1. Cd4Zn4S7Se in P3m1: r2SCAN+D4+SOC formation enthalpy -0.89 eV per atom
2. CsRb2BiF6 in R3: DFT-PBEsol electron band mass 1.54 mₑ
3. tetragonal WRuCo2 in P4/mmm: DFT-r2SCAN Debye temperature (elastic) 516.8 K
4. tetragonal Zn2STe in P-4m2: GLLB-SC computed E_g (direct) 1.814 eV
5. trigonal Sc3Pt2 in P-3m1: DFT-PBEsol basal-plane ρλ 17.28 10⁻¹⁶ Ω m², c-axis resistivity–mean free path product 14.65 10⁻¹⁶ Ω m², ν (Hill average) 0.323, polycrystalline longitudinal elastic wave velocity v_l 4.545 km/s, v_t (polycrystal) 2.322 km/s, Debye temperature (elastic) 286.1 K
6. rhombohedral Ta2NiAl3 in R-3m: DFT-r2SCAN density 9.502 g/cm3, avg. NN distance r_NN 2.593 Å, lattice parameter a 5.077 Å, c-axis lattice parameter 11.78 Å, average Ni-site bond length (6 nearest neighbors) 2.450 Å
7. rhombohedral Sc2TeS in R3m, (11-20) in-plane biaxial strain of -2%: DFT-PBEsol volume per atom 19.8 Å3/atom
8. tetragonal Ba4BiTe2Br in I4/mmm: PET-OMat-S (machine-learned potential) volume per atom 44.4 Å3/atom
9. tetragonal Li2MgZnSb2 in P-4m2: mBJ (remark: doubtful) electron band mass 0.21 mₑ
10. orthorhombic Cs2AgTaSe4 in Fddd, +1% axial strain in the [010] direction: DFT-HSE06 computed E_g 2.97 eV
11. tetragonal CaLa2Ga3 in P4/mmm: SevenNet-0 (machine-learned potential) elastic constant C44 19.09 GPa, ν (Hill average) 0.369, polycrystalline longitudinal elastic wave velocity v_l 3.321 km/s, v_t (polycrystal) 1.511 km/s, Debye temperature (elastic) 170.6 K
12. Fe7Al2 in P-3m1: r2SCAN+SOC magnetic moment 1.91 Bohr magnetons per atom
13. Al5As2Sb3 in R3m: DFT-HSE06 volume per atom 26.7 Å3/atom
14. monoclinic As3PS6 in Pm: r2SCAN+D3(BJ) avg. 1NN shell distance (S site) 2.623 Å
15. trigonal dizirconium carbide in P-3m1, at the lattice parameters of Ta2C: HSEsol average DOS within approximately ±0.2 eV of the Fermi level 0.427 states/eV per atom, mean Fermi speed 4.128 10⁵ m/s
16. tetragonal Ba4Sn3O10 in I4/mmm: SOGGA electron band mass 0.31 mₑ